Q: What does r2SCAN meta-GGA give for Y8CN3S3 in R-3m?
A: The intensity reflection coefficient at 450 nm is 17 %, the intensity reflection coefficient at 550 nm is 24 %, the intensity reflection coefficient at 633 nm is 25 % and the intensity reflection coefficient at 650 nm is 27 %.

Q: What does r2SCAN meta-GGA give for cubic BaPtSi (barium platinum silicide) in No. 198?
A: The intensity reflection coefficient at 450 nm is 48 %, the intensity reflection coefficient at 550 nm is 47 %, the intensity reflection coefficient at 633 nm is 42 % and the intensity reflection coefficient at 650 nm is 42 %.

Task: estimate the r2SCAN meta-GGA result for monoclinic intermetallic BaMg11Au in No. 12.
Answer: intensity reflection coefficient at 450 nm 78 %, intensity reflection coefficient at 550 nm 78 %, intensity reflection coefficient at 633 nm 79 % and intensity reflection coefficient at 650 nm 79 %

Task: estimate the r2SCAN meta-GGA result for Sc3NiRu2In3 in P-62m.
Answer: intensity reflection coefficient at 450 nm 51 %, intensity reflection coefficient at 550 nm 50 %, intensity reflection coefficient at 633 nm 51 % and intensity reflection coefficient at 650 nm 51 %

Q: What does r2SCAN meta-GGA give for orthorhombic intermetallic V6FeRh in No. 65?
A: The intensity reflection coefficient at 450 nm is 55 %, the intensity reflection coefficient at 550 nm is 62 %, the intensity reflection coefficient at 633 nm is 66 % and the intensity reflection coefficient at 650 nm is 67 %.

Task: estimate the r2SCAN meta-GGA result for CaRuRhB2 in I-4m2.
Answer: intensity reflection coefficient at 450 nm 29 %, intensity reflection coefficient at 550 nm 41 %, intensity reflection coefficient at 633 nm 39 % and intensity reflection coefficient at 650 nm 38 %

Q: What does r2SCAN+rVV10 give for NbBi2 in I4/mcm?
A: The intensity reflection coefficient at 450 nm is 53 %, the intensity reflection coefficient at 550 nm is 54 %, the intensity reflection coefficient at 633 nm is 53 % and the intensity reflection coefficient at 650 nm is 52 %.

Q: What does r2SCAN meta-GGA give for PtCu15Au4 in P4/mmm?
A: The intensity reflection coefficient at 450 nm is 56 %, the intensity reflection coefficient at 550 nm is 64 %, the intensity reflection coefficient at 633 nm is 70 % and the intensity reflection coefficient at 650 nm is 71 %.

Task: estimate the r2SCAN meta-GGA result for hexagonal intermetallic ScNb6Sn6 in No. 191.
Answer: intensity reflection coefficient at 450 nm 46 %, intensity reflection coefficient at 550 nm 48 %, intensity reflection coefficient at 633 nm 52 % and intensity reflection coefficient at 650 nm 52 %

Q: What does r2SCAN meta-GGA give for trigonal YbAl2Si2 (ytterbium aluminum silicide) in No. 164?
A: The intensity reflection coefficient at 450 nm is 48 %, the intensity reflection coefficient at 550 nm is 40 %, the intensity reflection coefficient at 633 nm is 41 % and the intensity reflection coefficient at 650 nm is 41 %.

Task: estimate the r2SCAN meta-GGA result for BaPd2SbP in I4/mmm.
Answer: intensity reflection coefficient at 450 nm 36 %, intensity reflection coefficient at 550 nm 39 %, intensity reflection coefficient at 633 nm 41 % and intensity reflection coefficient at 650 nm 42 %

Q: What does r2SCAN meta-GGA give for monoclinic YRhSi (yttrium rhodium silicide) in No. 14?
A: The intensity reflection coefficient at 450 nm is 48 %, the intensity reflection coefficient at 550 nm is 47 %, the intensity reflection coefficient at 633 nm is 49 % and the intensity reflection coefficient at 650 nm is 49 %.

Q: What does r2SCAN meta-GGA give for tetragonal intermetallic Hf2ZrIn in No. 123?
A: The intensity reflection coefficient at 450 nm is 53 %, the intensity reflection coefficient at 550 nm is 56 %, the intensity reflection coefficient at 633 nm is 63 % and the intensity reflection coefficient at 650 nm is 64 %.

Task: estimate the r2SCAN meta-GGA result for hexagonal Ta2AlB6 (tantalum aluminum boride) in No. 191.
Answer: intensity reflection coefficient at 450 nm 52 %, intensity reflection coefficient at 550 nm 57 %, intensity reflection coefficient at 633 nm 57 % and intensity reflection coefficient at 650 nm 56 %

Q: What does r2SCAN meta-GGA give for tetragonal intermetallic Ca3ScPd4 in No. 123?
A: The intensity reflection coefficient at 450 nm is 44 %, the intensity reflection coefficient at 550 nm is 61 %, the intensity reflection coefficient at 633 nm is 71 % and the intensity reflection coefficient at 650 nm is 72 %.

Q: What does r2SCAN meta-GGA give for Pd6PtZn5 in Immm?
A: The intensity reflection coefficient at 450 nm is 56 %, the intensity reflection coefficient at 550 nm is 59 %, the intensity reflection coefficient at 633 nm is 61 % and the intensity reflection coefficient at 650 nm is 61 %.

Task: estimate the r2SCAN meta-GGA result for hexagonal intermetallic UNi2Al3 in No. 191.
Answer: intensity reflection coefficient at 450 nm 46 %, intensity reflection coefficient at 550 nm 51 %, intensity reflection coefficient at 633 nm 54 % and intensity reflection coefficient at 650 nm 53 %

Q: What does r2SCAN meta-GGA give for monoclinic Th6AsP2S3 in No. 12?
A: The intensity reflection coefficient at 450 nm is 14 %, the intensity reflection coefficient at 550 nm is 47 %, the intensity reflection coefficient at 633 nm is 65 % and the intensity reflection coefficient at 650 nm is 66 %.

Q: What does r2SCAN meta-GGA give for Sr5Pt2Ga5 in C2/m?
A: The intensity reflection coefficient at 450 nm is 49 %, the intensity reflection coefficient at 550 nm is 55 %, the intensity reflection coefficient at 633 nm is 60 % and the intensity reflection coefficient at 650 nm is 62 %.

Task: estimate the r2SCAN meta-GGA result for rhombohedral intermetallic La2RuZn3 in No. 166.
Answer: intensity reflection coefficient at 450 nm 61 %, intensity reflection coefficient at 550 nm 61 %, intensity reflection coefficient at 633 nm 59 % and intensity reflection coefficient at 650 nm 60 %

Q: What does r2SCAN meta-GGA give for orthorhombic Pt3BaGeSb in No. 63?
A: The intensity reflection coefficient at 450 nm is 48 %, the intensity reflection coefficient at 550 nm is 46 %, the intensity reflection coefficient at 633 nm is 50 % and the intensity reflection coefficient at 650 nm is 50 %.

Q: What does r2SCAN meta-GGA give for monoclinic intermetallic Ca8CuIn2 in No. 12?
A: The intensity reflection coefficient at 450 nm is 54 %, the intensity reflection coefficient at 550 nm is 55 %, the intensity reflection coefficient at 633 nm is 59 % and the intensity reflection coefficient at 650 nm is 60 %.

Q: What does r2SCAN+U give for ι-Ce7O12?
A: The intensity reflection coefficient at 450 nm is 17 %, the intensity reflection coefficient at 550 nm is 15 %, the intensity reflection coefficient at 633 nm is 14 % and the intensity reflection coefficient at 650 nm is 14 %.

Task: estimate the r2SCAN meta-GGA result for monoclinic YbBeH4 (ytterbium beryllium hydride) in No. 15.
Answer: intensity reflection coefficient at 450 nm 13 %, intensity reflection coefficient at 550 nm 18 %, intensity reflection coefficient at 633 nm 16 % and intensity reflection coefficient at 650 nm 16 %